Q: What does r²SCAN give for an O atom (bonded to 1 In, 1 Ga and 2 Zn; 3.30 Å from the defect) at an O vacancy holding two H (charge +2; as one H on metal and a hydroxyl; the missing O was bonded to 2 In and 1 Ga; nearest metals Ga at 1.9 Å, In at 2.0 Å, In at 2.3 Å, Ga at 3.3 Å and Zn at 3.6 Å) in a-InGaZnO₄ (cooling rate 3 K/ps) (remark: not checked against measurements; a learned potential made the glass; without the cell's charged background, about 0.2 eV higher per unit of positive charge; with the core hole its sign may differ)?
A: The initial-state O 1s core-level binding energy shift relative to the O average in the defect-free film is 0.88 eV and the initial-state O 1s core-level binding energy shift relative to the same atom in the defect-free structure is 0.71 eV.